First-principles data

With r2SCAN, we obtain for a Ga atom (bonded to 5 O; 2.46 Å from the defect) at interstitial H (charge -1; as a hydroxyl; nearest metals Ga at 2.4 Å, Ga at 2.5 Å, Zn at 2.8 Å, Ga at 2.9 Å and Ga at 3.1 Å) in amorphous InGaZnO₄ (a-InGaZnO₄) (remark: such values missed their lab check; a learned potential made the glass; metals trap two of the electrons, and in HSE06 such forms are almost never as stable as charge +1) a quadrupole coupling C_Q of ⁷¹Ga of -18.1 MHz and a field-gradient asymmetry η of 0.48.